Calculated properties

crystal & system & functional & remark & defect-induced initial-state Si 2p core-level shift for one atom 4.0 Å from the defect center [eV] & initial-state ΔBE(Si 2p) due to the defect (avg. of 2 atoms, 4.1 Å from defect center) [eV] \\
\hline
SiO2-on-silicon system with (110) substrate orientation & O vacancy (charge 0; 0.9 Å into the amorphous SiO2 from the interface; nearest its centre are Si at 1.4 Å, Si at 1.4 Å and O at 2.4 Å) in a stack & PBEsol on HSE06 geometries & atoms' shifts narrowly missed their lab check; one small model of the interface & 0.05 & 0.07 \\